DFT results

* C6H4BCl3N2Se [C2/m], pressurized to 1.5 GPa: TASK mean electron effective mass 2.61 m_e
* Rb2PbTe2 [Ibam], +0.75% biaxial strain in the (001) plane: HSE06 (remark: doubtful) mean electron effective mass 0.93 m_e
* strontium calcium iron nitride SrCaFeN2 [C2/m]: PBEsol (remark: doubtful) mean electron effective mass 2.92 m_e
* Ruddlesden-Popper Ba2ZrO4 [I4/mmm], +4.5% shear strain between [001] and [100]: PBEsol+SOC (remark: doubtful) mean electron effective mass 0.53 m_e